LAK ΔSCF on r²SCAN geometries gives a Ga atom (neighbours O at 1.82, 1.87 and 1.91 Å; H at 1.57 Å; nearest metal In at 2.91 Å; 1.57 Å from the defect) at interstitial H (charge -1; as H on metal; nearest metals Ga at 1.6 Å, In at 2.1 Å, In at 2.7 Å, Zn at 3.3 Å and In at 3.4 Å) in a-InGaZnO4 (remark: not checked against measurements; a learned potential made the glass; usually not the lowest form at this charge; without the cell's charged background, about 0.2 eV higher per unit of positive charge) a Ga 2p BE shift vs. mean Ga BE of the defect-free film of -0.40 eV.